Relaxed structures from a DFT study of As on P's site at the P core of the 30° Shockley partial in InP (F-43m)

They can include metastable forms and reference structures, such as a clean host or a free molecule. Learned potentials proposed many of the starting structures, and made any amorphous part.

The defect in the dipole's cell (AsIn288P287, charge +2), relaxed in r2SCAN:
576
Lattice="22.3452 -20.4671 0.9988 21.172 20.4671 -0.9253 0 0 16.707" pbc="T T T"
P 13.007 9.785 -0.402
P 27.514 9.779 -0.253
In 15.434 10.63 -0.281
In 29.91 10.639 -0.344
P 15.464 13.197 -0.263
P 17.898 6.388 -0.227
P 25.143 6.372 -0.188
In 20.315 7.227 -0.189
In 27.542 7.229 -0.24
P 20.286 9.782 -0.209
In 22.698 10.628 -0.201
P 22.7 13.184 -0.168
In 17.891 14.038 -0.182
In 25.105 14.036 -0.2
P 22.811 2.965 -0.101
In 25.209 3.82 -0.117
P 17.96 16.6 -0.096
P 25.132 16.591 -0.12
In 20.387 17.468 -0.069
In 15.87 0.441 0.03
In 22.948 0.413 0.033
P 13.532 -0.476 0.124
In 13.546 -3.031 0.293
In 27.981 -3.001 0.261
P 30.526 -7.242 0.401
P 32.977 -3.767 0.405
In 11.181 -6.572 0.476
In 32.946 -6.355 0.499
P 11.226 -4.059 0.484
P 8.741 -7.289 0.618
In 6.35 -3.005 0.738
In 35.418 -2.936 0.836
P 6.387 -0.44 0.863
In 4.051 0.465 0.977
P 42.934 -0.438 1.078
In 40.542 0.428 1.135
P 35.589 -0.388 1.218
P 4.406 2.999 1.24
In 6.857 3.835 1.3
P 6.92 6.39 1.419
In 35.926 3.902 1.511
P 35.974 6.445 1.553
In 9.361 7.197 1.618
As 9.978 -0.624 1.677
P 11.909 2.94 1.719
P 33.522 3.13 1.699
In 31.138 7.303 1.721
P 31.132 9.841 1.735
In 11.795 10.658 1.669
In 14.317 3.838 1.845
P 14.252 6.392 1.765
P 28.761 6.39 1.84
P 16.656 9.79 1.817
In 26.308 10.624 1.844
In 28.811 3.837 1.923
P 21.526 6.375 1.908
In 16.675 7.232 1.85
In 23.934 7.222 1.901
P 23.902 9.776 1.885
In 19.077 10.632 1.877
P 19.093 13.191 1.909
P 26.299 13.177 1.875
In 21.508 14.044 1.929
P 31.26 -0.462 2.033
P 19.188 2.975 1.958
P 26.424 2.966 1.975
In 21.598 3.821 1.979
P 21.565 16.602 2.015
In 23.977 17.469 1.993
P 24.17 -0.447 2.129
In 12.318 0.443 2.149
In 19.357 0.426 2.139
In 26.558 0.415 2.113
In 21.938 -16.618 2.239
P 16.957 -0.425 2.184
P 19.525 -17.484 2.281
P 22.005 -14.062 2.329
In 24.423 -13.213 2.338
In 21.995 -6.394 2.341
P 21.927 -3.84 2.267
In 17.106 -2.978 2.298
In 24.336 -2.999 2.281
In 33.499 0.664 2.331
In 17.208 -13.182 2.392
P 24.444 -10.655 2.371
P 17.204 -10.633 2.422
In 19.614 -9.79 2.373
In 26.864 -9.815 2.419
P 26.853 -7.255 2.39
P 19.584 -7.236 2.357
In 14.755 -6.399 2.445
P 29.227 -3.852 2.373
P 14.712 -3.844 2.404
In 31.64 -2.972 2.419
In 29.273 -6.413 2.469
In 9.961 -3.162 2.491
P 31.728 -10.693 2.565
In 12.377 -9.811 2.566
P 12.359 -7.266 2.605
P 34.165 -7.23 2.61
In 7.527 -6.451 2.716
In 36.598 -6.409 2.816
P 7.548 -3.903 2.778
In 7.756 0.457 2.831
P 36.66 -3.843 2.899
In 39.108 -3.013 3
P 2.966 -0.439 3.088
In 0.58 0.435 3.137
P 39.357 -0.461 3.209
In 36.976 0.384 3.292
P 8.123 2.947 3.382
P 37.101 2.961 3.551
In 10.592 3.718 3.746
P 10.584 6.304 3.729
In 34.778 7.281 3.658
In 32.378 3.995 3.82
P 32.351 6.518 3.801
In 13 7.205 3.836
P 13.007 9.781 3.775
In 29.924 10.661 3.837
In 27.552 7.241 3.931
P 27.525 9.793 3.924
In 15.432 10.627 3.897
P 15.459 13.193 3.913
P 15.533 2.971 3.971
P 30.042 2.968 3.986
In 17.957 3.819 4.03
P 17.89 6.377 3.952
P 25.153 6.378 3.989
In 20.308 7.223 3.989
P 20.286 9.782 3.968
In 22.699 10.633 3.975
P 22.712 13.193 4.009
In 17.884 14.034 4
In 25.122 14.051 3.977
P 22.82 2.969 4.076
In 25.217 3.824 4.056
P 17.948 16.594 4.091
P 25.183 16.612 4.056
In 20.37 17.46 4.113
P 27.744 -0.457 4.228
P 20.591 -0.437 4.218
In 15.684 0.427 4.244
In 22.982 0.419 4.212
In 30.126 0.394 4.165
P 23.129 -17.476 4.323
In 25.552 -16.614 4.334
In 18.323 -16.62 4.379
P 25.629 -14.058 4.43
In 20.804 -13.205 4.423
P 23.208 -7.244 4.437
In 18.382 -6.391 4.448
P 25.563 -3.851 4.386
P 18.322 -3.838 4.38
In 20.722 -2.988 4.351
In 27.976 -3.004 4.433
P 13.248 -0.433 4.378
P 18.393 -14.061 4.464
In 28.054 -13.213 4.5
P 28.09 -10.65 4.518
P 20.815 -10.647 4.459
In 16.007 -9.791 4.522
In 23.23 -9.801 4.456
P 15.978 -7.243 4.516
In 25.626 -6.408 4.466
In 13.483 -2.985 4.472
P 13.607 -10.649 4.618
In 30.518 -9.809 4.632
P 30.532 -7.232 4.573
P 32.989 -3.738 4.555
In 11.12 -6.368 4.675
In 32.949 -6.33 4.665
P 11.07 -3.782 4.699
P 8.735 -7.257 4.798
In 6.429 -3.008 4.907
In 35.457 -2.985 4.996
P 6.705 -0.445 5.013
In 4.267 0.428 5.139
In 33.6 0.657 5.138
P 42.888 -0.447 5.272
In 40.511 0.431 5.332
P 35.844 -0.476 5.429
P 4.438 2.982 5.409
In 6.876 3.823 5.467
P 6.929 6.384 5.587
In 35.964 3.913 5.652
P 35.988 6.453 5.729
In 9.364 7.199 5.787
In 11.794 10.661 5.841
P 11.842 2.884 5.924
P 33.581 3.105 5.872
P 14.231 6.356 5.946
In 31.138 7.305 5.903
P 31.133 9.842 5.916
In 14.276 3.791 6.032
In 28.815 3.837 6.048
P 28.762 6.392 6.014
In 16.657 7.214 6.026
P 16.649 9.776 5.994
In 26.308 10.625 6.018
P 19.194 2.976 6.132
P 21.528 6.377 6.083
In 23.936 7.224 6.073
P 23.903 9.778 6.06
In 19.07 10.624 6.053
P 19.092 13.185 6.085
P 26.299 13.177 6.057
In 21.508 14.042 6.103
P 31.498 -0.378 6.245
P 26.428 2.968 6.151
In 21.601 3.824 6.151
P 21.568 16.601 6.186
In 23.98 17.475 6.155
P 16.983 -0.436 6.29
P 24.173 -0.444 6.324
In 19.374 0.427 6.279
In 26.562 0.418 6.305
In 21.932 -16.612 6.416
P 19.519 -17.48 6.453
P 22.004 -14.056 6.505
In 24.42 -13.199 6.516
P 24.448 -10.642 6.547
P 19.586 -7.233 6.541
In 21.998 -6.392 6.522
P 14.715 -3.855 6.533
P 21.931 -3.837 6.454
P 29.261 -3.824 6.538
In 17.108 -2.988 6.457
In 24.341 -2.996 6.461
In 17.22 -13.177 6.564
P 17.209 -10.628 6.606
In 19.619 -9.786 6.553
In 26.87 -9.802 6.597
P 26.867 -7.239 6.565
In 14.763 -6.407 6.603
In 29.289 -6.392 6.639
In 31.675 -2.92 6.574
In 12.107 0.402 6.563
P 31.728 -10.692 6.738
In 12.379 -9.82 6.698
P 12.367 -7.277 6.7
P 34.162 -7.227 6.779
In 7.528 -6.453 6.907
In 9.927 -3.104 6.917
In 36.6 -6.427 7.001
P 7.528 -3.907 6.998
P 36.662 -3.863 7.089
In 39.103 -3.01 7.187
P 2.985 -0.429 7.193
In 7.677 0.447 7.232
In 0.593 0.437 7.274
P 39.355 -0.457 7.431
In 37 0.463 7.49
P 8.088 2.965 7.578
P 9.931 -0.629 7.737
P 37.123 3.008 7.724
In 34.775 7.303 7.821
In 10.561 3.74 7.941
In 32.36 3.942 7.935
P 10.575 6.319 7.907
P 13.006 9.784 7.949
P 32.365 6.476 7.97
In 12.997 7.208 8.011
In 29.91 10.641 8.018
P 15.557 2.974 8.143
P 17.895 6.388 8.127
In 27.544 7.23 8.103
P 20.284 9.782 8.145
P 27.514 9.78 8.1
In 15.435 10.622 8.076
P 15.465 13.189 8.098
P 30.017 3.005 8.157
In 17.968 3.836 8.2
In 25.211 3.823 8.226
P 25.144 6.375 8.165
In 20.312 7.227 8.164
In 22.697 10.629 8.151
P 22.699 13.184 8.187
In 17.891 14.035 8.177
In 25.105 14.035 8.154
P 25.129 16.59 8.235
In 30.192 0.462 8.273
P 22.813 2.967 8.252
P 17.96 16.598 8.269
In 20.388 17.466 8.292
P 20.551 -0.431 8.403
P 27.82 -0.443 8.39
In 15.862 0.442 8.389
In 22.953 0.416 8.393
P 23.135 -17.475 8.493
In 25.56 -16.615 8.496
In 20.708 -2.983 8.528
P 13.525 -0.482 8.492
In 18.358 -16.605 8.56
P 18.403 -14.051 8.641
P 25.631 -14.058 8.598
In 20.814 -13.197 8.602
P 20.824 -10.641 8.636
In 23.238 -9.795 8.635
P 23.221 -7.238 8.613
In 18.37 -6.385 8.627
In 25.638 -6.398 8.641
P 18.303 -3.83 8.561
P 25.585 -3.838 8.562
In 13.551 -3.036 8.645
In 28.003 -2.997 8.599
In 28.059 -13.223 8.671
P 28.09 -10.657 8.694
In 15.994 -9.784 8.697
P 15.962 -7.232 8.697
P 30.527 -7.236 8.749
P 32.968 -3.757 8.728
P 13.582 -10.618 8.795
In 30.516 -9.815 8.808
In 11.178 -6.567 8.836
In 32.945 -6.352 8.841
P 11.229 -4.053 8.846
P 8.74 -7.287 8.976
In 6.347 -3.007 9.091
In 35.418 -3.023 9.16
P 6.389 -0.445 9.226
In 4.056 0.468 9.344
P 35.721 -0.457 9.532
P 42.942 -0.441 9.454
In 40.556 0.431 9.518
P 4.406 3.002 9.595
In 6.861 3.829 9.659
In 35.994 3.934 9.823
P 6.921 6.386 9.775
In 33.555 0.675 9.935
P 35.982 6.464 9.894
P 9.974 -0.639 9.982
P 33.572 3.156 10.049
In 9.36 7.197 9.972
In 11.795 10.655 10.02
P 11.893 2.919 10.069
P 14.245 6.38 10.118
In 31.147 7.287 10.069
P 31.137 9.828 10.092
In 14.304 3.822 10.198
In 28.796 3.854 10.233
P 28.762 6.401 10.191
In 16.669 7.225 10.206
P 16.654 9.785 10.176
P 23.903 9.781 10.237
In 19.074 10.628 10.232
In 26.309 10.63 10.195
P 26.306 13.184 10.228
P 19.185 2.976 10.309
P 26.422 2.968 10.323
In 21.594 3.824 10.328
P 21.524 6.378 10.26
In 23.931 7.227 10.251
P 19.093 13.188 10.266
In 21.509 14.041 10.285
In 23.978 17.466 10.349
P 31.392 -0.435 10.449
P 21.566 16.599 10.374
P 16.953 -0.428 10.537
P 24.195 -0.441 10.481
In 12.245 0.408 10.492
In 19.351 0.427 10.491
In 26.588 0.419 10.457
P 19.533 -17.479 10.638
In 21.947 -16.613 10.596
P 21.937 -3.835 10.621
In 24.348 -2.994 10.632
P 22.009 -14.057 10.684
In 17.223 -13.173 10.738
In 24.427 -13.207 10.693
P 24.449 -10.647 10.725
In 19.62 -9.785 10.725
P 19.59 -7.232 10.71
P 26.864 -7.242 10.743
In 22.001 -6.389 10.694
P 29.253 -3.831 10.722
In 17.106 -2.98 10.652
P 17.209 -10.627 10.774
In 26.87 -9.805 10.773
In 14.757 -6.402 10.797
In 29.286 -6.402 10.819
P 14.713 -3.848 10.759
In 9.963 -3.104 10.827
In 31.682 -2.996 10.779
P 31.726 -10.692 10.917
In 12.378 -9.815 10.915
P 12.362 -7.271 10.958
P 34.161 -7.231 10.958
In 7.534 -6.435 11.07
P 7.56 -3.885 11.129
In 36.596 -6.42 11.176
In 7.822 0.427 11.155
P 36.647 -3.846 11.26
In 39.096 -3.013 11.356
P 2.965 -0.441 11.448
In 0.582 0.437 11.506
P 39.296 -0.449 11.575
In 36.942 0.48 11.649
P 8.137 2.926 11.731
P 37.108 3.02 11.907
In 34.785 7.274 12.008
In 10.596 3.721 12.098
P 10.585 6.306 12.082
P 32.365 6.473 12.149
P 13.007 9.781 12.128
In 32.326 3.948 12.157
In 13.002 7.205 12.189
In 29.924 10.663 12.186
P 15.53 2.97 12.323
P 29.992 3.004 12.339
P 17.889 6.374 12.306
P 25.148 6.382 12.338
In 20.307 7.222 12.343
In 27.544 7.247 12.28
P 20.287 9.78 12.322
P 27.524 9.797 12.275
In 15.431 10.63 12.253
In 22.7 10.632 12.329
P 15.455 13.199 12.276
In 25.125 14.051 12.33
P 22.814 2.97 12.423
In 17.955 3.817 12.383
In 25.207 3.831 12.401
P 22.716 13.191 12.363
In 17.883 14.036 12.353
P 17.941 16.599 12.445
P 25.189 16.611 12.409
In 30.141 0.469 12.513
In 20.367 17.46 12.468
P 27.787 -0.453 12.573
P 20.589 -0.438 12.564
In 15.668 0.425 12.587
In 22.977 0.42 12.551
P 23.131 -17.474 12.683
In 18.356 -16.602 12.737
In 25.555 -16.613 12.691
P 18.321 -3.84 12.734
P 25.576 -3.842 12.74
In 20.722 -2.99 12.702
P 13.232 -0.438 12.712
P 25.628 -14.056 12.785
P 18.395 -14.048 12.82
In 20.809 -13.197 12.778
P 20.818 -10.641 12.813
In 23.234 -9.796 12.81
P 23.214 -7.238 12.79
In 18.381 -6.393 12.801
In 25.632 -6.402 12.82
In 13.479 -2.989 12.825
In 27.994 -3.006 12.787
In 28.054 -13.216 12.855
P 28.088 -10.652 12.872
In 16.006 -9.794 12.875
P 15.977 -7.246 12.869
P 30.525 -7.237 12.93
P 32.971 -3.768 12.928
P 13.604 -10.658 12.969
In 30.516 -9.815 12.987
In 11.117 -6.363 13.018
In 32.947 -6.364 13.025
P 11.063 -3.776 13.032
P 8.734 -7.256 13.149
In 6.433 -3 13.259
P 6.723 -0.44 13.343
In 35.42 -3.01 13.35
In 4.284 0.428 13.482
P 42.858 -0.444 13.625
P 35.694 -0.441 13.718
In 40.477 0.436 13.692
P 4.445 2.981 13.762
In 6.887 3.812 13.816
P 6.933 6.375 13.937
In 35.985 3.931 14.031
P 35.977 6.463 14.093
In 9.366 7.197 14.141
In 33.536 0.677 14.241
P 33.56 3.16 14.246
In 31.139 7.295 14.248
In 11.796 10.656 14.197
P 11.849 2.89 14.274
P 14.234 6.36 14.3
P 16.65 9.778 14.348
P 31.133 9.833 14.259
In 14.28 3.795 14.387
In 28.778 3.859 14.43
P 21.528 6.375 14.435
P 28.754 6.405 14.364
In 16.66 7.215 14.381
In 23.935 7.223 14.428
P 23.903 9.776 14.414
In 19.072 10.625 14.406
In 26.307 10.624 14.373
P 19.094 13.186 14.436
P 26.299 13.175 14.411
P 19.194 2.975 14.483
P 26.406 2.967 14.496
In 21.601 3.822 14.504
In 21.51 14.041 14.455
P 21.571 16.601 14.536
In 23.983 17.475 14.505
P 16.979 -0.437 14.631
P 31.364 -0.448 14.634
In 19.37 0.425 14.625
In 26.543 0.417 14.637
P 24.159 -0.448 14.66
P 19.514 -17.478 14.818
In 21.932 -16.611 14.775
P 21.929 -3.839 14.805
In 17.103 -2.988 14.808
In 24.338 -2.999 14.813
P 22 -14.056 14.861
In 17.218 -13.175 14.924
In 24.418 -13.201 14.87
P 24.444 -10.644 14.901
In 19.616 -9.787 14.907
P 19.584 -7.234 14.895
P 26.86 -7.244 14.921
In 21.995 -6.394 14.875
P 14.71 -3.855 14.888
P 29.245 -3.835 14.907
In 12.109 0.403 14.896
P 17.205 -10.628 14.961
In 26.867 -9.806 14.952
P 12.364 -7.281 15.044
In 14.76 -6.408 14.955
In 29.283 -6.406 15.002
In 31.674 -3.006 14.978
P 31.729 -10.694 15.092
In 12.378 -9.824 15.05
P 34.161 -7.232 15.141
In 7.527 -6.451 15.26
P 7.528 -3.905 15.349
In 9.929 -3.108 15.255
In 36.591 -6.404 15.358
P 36.636 -3.831 15.454
In 39.086 -3.008 15.538
P 2.986 -0.429 15.53
In 0.593 0.436 15.614
In 7.681 0.448 15.57
P 39.271 -0.446 15.767
In 36.9 0.463 15.895
P 8.095 2.964 15.934
P 9.938 -0.63 16.014
P 37.098 3.009 16.103
In 34.766 7.301 16.2
In 10.568 3.74 16.293
P 10.578 6.319 16.261
P 32.351 6.487 16.323
In 32.321 3.956 16.366
In 12.999 7.211 16.365
P 15.562 2.976 16.497
P 29.982 3.003 16.508
In 17.973 3.836 16.554
P 27.741 -0.454 16.73
In 30.097 0.462 16.68
P 23.136 -17.477 16.846
In 25.562 -16.617 16.848
P 20.545 -0.433 16.75
In 18.338 -16.608 16.922
P 25.631 -14.06 16.95
P 18.298 -3.831 16.912
P 25.568 -3.848 16.916
In 20.704 -2.984 16.88
P 18.393 -14.054 17
In 20.805 -13.202 16.958
In 28.06 -13.227 17.019
P 28.089 -10.661 17.046
P 20.818 -10.646 16.99
In 23.232 -9.801 16.989
P 23.212 -7.244 16.967
In 18.366 -6.386 16.98
In 25.628 -6.406 16.998
In 15.99 -9.785 17.055
P 15.958 -7.232 17.05
P 13.577 -10.619 17.15
In 30.516 -9.819 17.162
